At the r²SCAN level, an O atom (bonded to 3 Ga; 3.33 Å from the defect) at an O vacancy (charge +2; the missing O was bonded to 2 In and 1 Zn; nearest metals Zn at 2.0 Å, In at 2.1 Å, In at 2.3 Å, Zn at 2.7 Å and Zn at 3.1 Å) in amorphous InGaZnO₄ (remark: not checked against measurements; a learned potential made the glass; without the cell's charged background, about 0.2 eV higher per unit of positive charge; with the core hole its sign may differ) shows an initial-state O 1s core-level binding energy shift relative to the O average in the defect-free film of 0.05 eV and an O 1s BE shift (initial state only, same atom, defective minus pristine) of -0.40 eV.